Simulation summary

- SrBr2 (P42/mnm): the relaxation of a second structure type (r2SCAN) change in DFT band gap on transformation to the fluorite structure -0.27 eV, relative volume change ΔV/V₀ on going to the fluorite phase -13.9 %